Calculated properties

Formula, Space group, Case, Method, "Width of the defect's emission band at half its height, at 300 K [eV]", Defect's Huang-Rhys factor
strontium nitride iodide, R-3m, Te(I), r²SCAN+rVV10, 0.33, 10.2